First-principles data

Re (space group P6_3/mmc), Pt in solid solution; optB86b-vdW on r2SCAN geometries (remark: the same calculation in r2SCAN missed its lab check on differences between solutes); equilibrium activation enthalpy of vacancy-assisted diffusion, with its most stable site as the zero of energy 5.37 eV
Nb (space group Im-3m), dissolved Y; optB86b-vdW on r2SCAN geometries (remark: the same calculation in r2SCAN missed its lab check on differences between solutes); equilibrium activation enthalpy of vacancy-assisted diffusion, with its most stable site as the zero of energy 2.79 eV